| formula | space group | system | method | density of states within about 0.4 eV of the Fermi level [states/eV per atom] |
|---|---|---|---|---|
| hexagonal ordered TaAs0.5P0.5 | P-6m2, no. 187 | neutral tantalum vacancy, 36-atom cell | DFT (PBEsol) | 0.374 |
| rhombohedral TiAlC2 | R-3m, no. 166 | - | r2SCAN meta-GGA | 0.399 |